Calculated properties

AlN (aluminum nitride), Fe incorporated on the Al sublattice (Fe_Al), charge q = 0, 2S = 5 | DFT-HSE06 | distance from Fe to N (the 3 nearest N) 1.95 Å | stretching force constant between Fe and N (the 3 nearest N) 9.0 eV/Å² | distance from Fe to N (the 4th nearest N) 1.97 Å | stretching force constant between Fe and N (the 4th nearest N) 7.7 eV/Å²
wurtzite GaN in P63mc, Fe on Ga's site, neutral, 5 unpaired electrons | DFT-r2SCAN | distance from Fe to N (the 4 nearest N) 1.97 Å | stretching force constant between Fe and N (the 4 nearest N) 8.1 eV/Å²